First-principles data

Crystal	Symmetry	Theory	E_f [eV per atom]
PbAl2ZrO6	#164	DFT (PBEsol)	-2.58